First-principles data

Within LAK, Lu₂TeS in R3m, rhombohedral (remark: doubtful: it includes the strain energy of another functional's geometry) is found to have a formation energy per atom of -1.53 eV per atom.